Calculated properties

## baddeleyite (zirconia), Hf_Zr–Mg_Zr, charge -2, atom: Mg with 7 O at 2.02 to 2.52 Å, part of the defect
r2SCAN ΔSCF results
remark: such values missed their lab check, which had only other elements; the frozen core may make Mg's shifts 10 to 20% too large
Mg 2p core-level binding energy shift relative to substitutional Mg on the Zr site in charge state -2: 0.02 eV
Mg 2p initial-state CLS vs. Mg_Zr (q = -2): 0.02 eV
final-state contribution to the Mg 2p core-level shift relative to Mg on the Zr site in charge state -2: 0.00 eV